Simulation summary

At the HSE06-D3(BJ)//r2SCAN+rVV10 level, tetrakis(dimethylamido)zirconium adsorbed on Cu2O(100) surface bearing 5.6 bridging OH groups per nm², representing the native oxide of copper (cell footprint 1.43 nm²) (remark: not checked against measurements; includes a rearrangement of the surface) shows an E_ads of the molecule (negative = bound) of -1.54 eV. At the r²SCAN level, Al at the bcc Mo Σ5(001) twist boundary (on Mo sites, solute coverage 2.01 atoms/nm²) shows a minimum Al-Mo distance of 2.56 Å and a GB expansion along the plane normal, referenced to the clean GB of -0.01 Å. According to r²SCAN, the Ga–Ga complex (Ga_Si–Ga_Si) in Si (lowest-energy configuration for each charge state) (remark: the pair may not be bound) has a relaxation volume in charge state -2 with the Fermi level at the valence band maximum of 5.4 Å^3, a trace of the relaxation volume tensor for q = -2, EF at the CBM of 11.0 Å^3, a dE_f/dε_∥ ((001) biaxial strain, tension positive, charge state -2, EF = E_VBM) of -41 meV/%, a lowest slope of formation energy vs. tensile strain among defect orientations, uniaxial stress along [110], charge -2, Fermi level at the valence band maximum of -20 meV/% and a maximum strain derivative of the defect formation energy over orientations, uniaxial tension along [110], charge state -2, Fermi level at the VBM of -18 meV/%. At the LAK on r2SCAN geometries level, an O atom (bonded to 1 Ga and 2 Zn; 2.98 Å from the defect) at an O vacancy (charge +2; the missing O was bonded to 1 Ga and 3 Zn; nearest metals Zn at 1.8 Å, Zn at 2.3 Å, Zn at 2.3 Å, Ga at 2.3 Å and Ga at 3.2 Å) in a-InGaZnO (In:Ga:Zn = 1:1:4) (remark: such values missed their lab check; a learned potential made the glass; includes a lasting rearrangement of the glass) shows a ¹⁷O QCC (C_Q) of 3.96 MHz. According to PBEsol ΔSCF on r2SCAN+rVV10 geometries, a Br atom (bonded to Si and Co of the surface) of adsorbed atomic Br on bare CoSi2(111), ending in a Si-Co-Si trilayer (coverage 0.91 per nm²) (remark: its lab check passed, but had no case like this) has a Br 3d5/2 binding energy (referenced to the Fermi level, calibrated to one measured line) of 69.07 eV. At the ωB97M-V/C-PCM//B3LYP-D4 level, the aqueous cleavage of the Si-Si bond of SiH2F-SiH3 (a cluster model of silicon) by F⁻ (3 further explicit waters, etchant at 1 mol/L, an alternative to the lowest path found, associative path) (remark: this method missed its lab check; rough, as a constrained structure stands in for a saddle) shows a largest free energy barrier at 25 °C measured from the reactants or any preceding minimum of 64.7 kJ mol⁻¹. According to RPBE//r2SCAN+rVV10, tetrakis(dimethylamido)hafnium adsorbed on clean C54-TiSi2(001) surface (cell footprint 1.57 nm²) (remark: not checked against measurements; the slab has a lower form) has an E_ads of the molecule (negative = bound) of -0.44 eV. At the r2SCAN ΔSCF level, the O–W complex (O_i–W_In) in InGaZnO4 (P2/m) (Ga and Zn ordered in rows, charge +1, on the In site with 6 O at 2.17 to 2.23 Å, atom: W with 7 O at 1.82 to 2.18 Å, part of the defect) (remark: such values missed their lab check, which had only other elements; less sure, as charge may have moved towards the hole) shows a W 4f BE shift referenced to the tungsten-on-gallium defect with charge +3 of -1.27 eV and a final-state component of the W 4f CLS (vs. W_Ga with q = +3) of 0.00 eV. At the r2SCAN-D4//PBE0-D3(BJ) level, the gas-phase reaction BiH3 → BiH2 + H (remark: not checked against measurements) shows a bond dissociation energy at 298 K (as an enthalpy) of 240.0 kJ mol⁻¹. At the r2SCAN+rVV10 level, tricarbonyl(trimethylenemethane)ruthenium adsorbed on a full inhibitor layer of butyltrihydroxysilane (bound by Si(nBu)(OH)3 + H* → SiC4H11O2* + H2O; 2.8 per nm²), less one molecule per cell, on amorphous SiO2 with 4.1 OH per nm² (1.45 nm² cell) (remark: one patch of a glass that a learned potential made; the slab has a lower form) shows a minimum interatomic distance between O of the adsorbed molecule and H of the inhibitor layer of 2.39 Å, a Δz of the precursor's Ru from the undisturbed layer's top heavy atom, positive above it of -0.9 Å and a net Bader charge of the adsorbed molecule of 0.00 e. According to r²SCAN, Mo in an interstitial position in ferroelectric LiTaO3 (remark: the spin is unsure; a lower state may be missing; the guest may have taken a host atom's site) has a μ_Mo in the PAW sphere at defect charge state q = +4 of 1.65 μ_B, a μ_Mo in the PAW sphere at defect charge state q = +3 of 2.39 μ_B and a μ_Mo in the PAW sphere at defect charge state q = +2 of 1.74 μ_B. According to r2SCAN+rVV10, W(NtBu)2(NMe2)2 adsorbed on amorphous Al2O3 with 7.2 OH per nm² (coverage 0.45 per nm², intact) (remark: not checked against measurements; one small patch, and a learned potential made the glass; the surface is metastable, as it has a lower form; at best metastable, as a reacted form is lower in r2SCAN+rVV10) has a ΔE_ads (negative means binding) of -1.56 eV. At the optB88-vdW//rev-vdW-DF2 level, SiHCl3* → SiHCl2* + Cl* on the Sc/Si-terminated ScSi(010) surface (lattice constants c < a < b) (remark: the same calculation in rev-vdW-DF2 missed its lab check; it probably has a faster way to split; an earlier saddle may be higher; a reactant or product has no intact minimum) shows an energy of the activated complex relative to the reactant in the gas phase of -3.32 eV. At the r2SCAN-D4/SMD//B3LYP-D4 level, the aqueous Si(OH)2F-OSi(OH)3 + HF2⁻ reaction (Si–O cleavage, SiO2 cluster model) (3 additional explicit water molecules, 1 M etchant, associative mechanism) (remark: this method missed its lab check; in ωB97M-V/SMD it lies below a neighboring minimum, so is no barrier from that side) shows a free energy of the hydrogen-transfer transition state TS2 with respect to the isolated reactants at 25 °C of 6.0 kJ mol⁻¹. At the DD-r2SCAN level, a Re dopant on a Hf site in monoclinic HfO2 (P21/c) (lowest-energy configuration for each charge state) (remark: not checked against measurements) shows a trap level Et − Ev (+1/0) of 3.31 eV, a ∂(ε(+1/0) − E_VBM)/∂P of 38 meV/GPa and a shift per unit pressure of the (+1/0) trap depth measured from the conduction band edge, EC − ET of -30 meV/GPa. According to rev-vdW-DF2, adsorbed MoCl5 on clean RuO2(110) (coverage 0.85 per nm², reacted: split into MoCl3 (on O and Ru) and 2 × Cl (on Ru), 2 Mo-Cl bonds opened) (remark: the same calculation in r2SCAN+rVV10 missed its lab check; other products may be lower) has a reactive adsorption energy from the gas (negative if exothermic) of -4.10 eV.